{"compound": "CaMgSe2 (calcium magnesium selenide)", "space_group": "No. 160", "method": "HSE12s", "computed band-gap energy [eV]": 3.09}
{"compound": "bismuth niobate", "space_group": "No. 36", "method": "r2SCAN", "computed band-gap energy [eV]": 2.76, "expt.": "BiNbO4 (phase not stated): band gap = 2.6 eV"}